Simulation summary

Task: estimate the r2SCAN+D4 result for Rb3SeO4H (P-43m) (on the lattice of Cs3SeO4H).
Answer: total (electronic + ionic) dielectric constant 9.2